{"formula": "CHCHCCH(O)CH2CHCC* → CHCHCCHO* + CH2CHCC* on Rh(100)", "xc": "RPBE//rev-vdW-DF2", "activation barrier from the adsorbed reactant [eV]": 0.59}